Computed values

According to SevenNet-l3i5 (machine-learned potential), monoclinic HfNa₂O₃ in C2/c (remark: without LO-TO splitting) has a top zone-centre optical mode of 703 cm⁻¹.
According to PBEsol, rhombohedral BCl₂O₃RbZn₂ in R32 (at 3 GPa) (remark: without LO-TO splitting) has a top zone-centre optical mode of 1274 cm⁻¹.